First-principles data

## BaSn2O2(OH)2 in P21/m
r2SCAN+rVV10 results
average atomic basin volume of barium from Bader analysis: 25.4 Å³
average atomic basin volume of tin from Bader analysis: 25.1 Å³
average atomic basin volume of oxygen from Bader analysis: 16.4 Å³
average atomic basin volume of hydrogen from Bader analysis: 2.6 Å³

## MgZrN2 in Pnma
r²SCAN results
average atomic basin volume of magnesium from Bader analysis: 5.1 Å³
average atomic basin volume of zirconium from Bader analysis: 11.8 Å³
average atomic basin volume of nitrogen from Bader analysis: 18.1 Å³

## monoclinic K2V(CO3)(PO4) in P2_1/m
r2SCAN+U results
average atomic basin volume of potassium from Bader analysis: 19.0 Å³
average atomic basin volume of vanadium from Bader analysis: 8.5 Å³
average atomic basin volume of carbon from Bader analysis: 3.4 Å³
average atomic basin volume of phosphorus from Bader analysis: 2.9 Å³
average atomic basin volume of oxygen from Bader analysis: 16.2 Å³

## tetragonal BaPt2ZnIn in I-4m2
r²SCAN results
average atomic basin volume of barium from Bader analysis: 24.8 Å³
average atomic basin volume of platinum from Bader analysis: 26.9 Å³
average atomic basin volume of zinc from Bader analysis: 15.5 Å³
average atomic basin volume of indium from Bader analysis: 19.2 Å³

## orthorhombic Zr2V3Co in Amm2
r²SCAN results
average atomic basin volume of zirconium from Bader analysis: 15.5 Å³
average atomic basin volume of vanadium from Bader analysis: 15.6 Å³
average atomic basin volume of cobalt from Bader analysis: 17.2 Å³

## PdHfTe2 in P21/c
r2SCAN+rVV10 results
average atomic basin volume of palladium from Bader analysis: 19.4 Å³
average atomic basin volume of hafnium from Bader analysis: 14.3 Å³
average atomic basin volume of tellurium from Bader analysis: 36.9 Å³

## orthorhombic Zr2CuAl4 in Cmcm
r²SCAN results
average atomic basin volume of zirconium from Bader analysis: 16.3 Å³
average atomic basin volume of copper from Bader analysis: 23.3 Å³
average atomic basin volume of aluminum from Bader analysis: 15.9 Å³

## monoclinic La2Ir2Sn in C2/c
r²SCAN results
average atomic basin volume of lanthanum from Bader analysis: 21.8 Å³
average atomic basin volume of iridium from Bader analysis: 25.3 Å³
average atomic basin volume of tin from Bader analysis: 24.5 Å³

## trigonal KAgSeCl6 in P312
r2SCAN+rVV10 results
average atomic basin volume of potassium from Bader analysis: 21.8 Å³
average atomic basin volume of silver from Bader analysis: 19.6 Å³
average atomic basin volume of selenium from Bader analysis: 13.6 Å³
average atomic basin volume of chlorine from Bader analysis: 32.0 Å³

## triclinic CuMo3S4 in P-1
r²SCAN results
average atomic basin volume of copper from Bader analysis: 13.0 Å³
average atomic basin volume of molybdenum from Bader analysis: 13.1 Å³
average atomic basin volume of sulfur from Bader analysis: 21.1 Å³

## tetragonal Zr5Co2Bi in I4/mcm
r²SCAN results
average atomic basin volume of zirconium from Bader analysis: 17.4 Å³
average atomic basin volume of cobalt from Bader analysis: 21.1 Å³
average atomic basin volume of bismuth from Bader analysis: 35.1 Å³

## orthorhombic Y3IrAg2 in Cmmm
r²SCAN results
average atomic basin volume of yttrium from Bader analysis: 15.9 Å³
average atomic basin volume of iridium from Bader analysis: 30.9 Å³
average atomic basin volume of silver from Bader analysis: 28.0 Å³

## orthorhombic Cs2MgSiS4 in Fddd
r2SCAN+rVV10 results
average atomic basin volume of cesium from Bader analysis: 39.9 Å³
average atomic basin volume of magnesium from Bader analysis: 6.0 Å³
average atomic basin volume of silicon from Bader analysis: 5.7 Å³
average atomic basin volume of sulfur from Bader analysis: 38.1 Å³

## monoclinic Sr2AgSi2 in C2/m
r²SCAN results
average atomic basin volume of strontium from Bader analysis: 20.4 Å³
average atomic basin volume of silver from Bader analysis: 26.9 Å³
average atomic basin volume of silicon from Bader analysis: 31.4 Å³

## tetragonal Ca2Cu6Ge5 in I4/mmm
r²SCAN results
average atomic basin volume of calcium from Bader analysis: 13.5 Å³
average atomic basin volume of copper from Bader analysis: 14.7 Å³
average atomic basin volume of germanium from Bader analysis: 20.2 Å³

## trigonal CsAgMoCl6 in P312
r2SCAN+U+rVV10 results
average atomic basin volume of cesium from Bader analysis: 38.6 Å³
average atomic basin volume of silver from Bader analysis: 19.4 Å³
average atomic basin volume of molybdenum from Bader analysis: 12.5 Å³
average atomic basin volume of chlorine from Bader analysis: 31.3 Å³

## triclinic Fe4Ni7Cu in P-1
r²SCAN results
average atomic basin volume of iron from Bader analysis: 10.5 Å³
average atomic basin volume of nickel from Bader analysis: 11.4 Å³
average atomic basin volume of copper from Bader analysis: 11.0 Å³

## monoclinic RbLiZn3O4 in Cm
r²SCAN results
average atomic basin volume of rubidium from Bader analysis: 20.9 Å³
average atomic basin volume of lithium from Bader analysis: 3.1 Å³
average atomic basin volume of zinc from Bader analysis: 10.8 Å³
average atomic basin volume of oxygen from Bader analysis: 14.3 Å³

## tetragonal CaSb2O4 in P4_2/mbc
r²SCAN results
average atomic basin volume of calcium from Bader analysis: 11.2 Å³
average atomic basin volume of antimony from Bader analysis: 26.9 Å³
average atomic basin volume of oxygen from Bader analysis: 16.5 Å³

## orthorhombic LaPTe in Pnma
r2SCAN+rVV10 results
average atomic basin volume of lanthanum from Bader analysis: 21.5 Å³
average atomic basin volume of phosphorus from Bader analysis: 24.2 Å³
average atomic basin volume of tellurium from Bader analysis: 36.2 Å³

## trigonal CsNaThBr6 in P-31c
r2SCAN+rVV10 results
average atomic basin volume of cesium from Bader analysis: 40.6 Å³
average atomic basin volume of sodium from Bader analysis: 9.5 Å³
average atomic basin volume of thorium from Bader analysis: 21.4 Å³
average atomic basin volume of bromine from Bader analysis: 44.8 Å³

## orthorhombic SiAs2 in Pbam
r2SCAN+rVV10 results
average atomic basin volume of silicon from Bader analysis: 14.1 Å³
average atomic basin volume of arsenic from Bader analysis: 27.9 Å³

## Y2TaRu5Si2 in P4/mbm
r²SCAN results
average atomic basin volume of yttrium from Bader analysis: 13.6 Å³
average atomic basin volume of tantalum from Bader analysis: 14.4 Å³
average atomic basin volume of ruthenium from Bader analysis: 19.6 Å³
average atomic basin volume of silicon from Bader analysis: 10.9 Å³

## trigonal YScWO6 in P-31c
r²SCAN results
average atomic basin volume of yttrium from Bader analysis: 12.9 Å³
average atomic basin volume of scandium from Bader analysis: 8.3 Å³
average atomic basin volume of tungsten from Bader analysis: 8.5 Å³
average atomic basin volume of oxygen from Bader analysis: 14.2 Å³